First-principles data

Within DFT (PBE), the (1 0 0) ZrTiGeSi3 surface (C2) (8.7 Å film) (remark: doubtful: it includes the strain energy of another functional's geometry) is found to have an E_surf of 1.53 J m-2.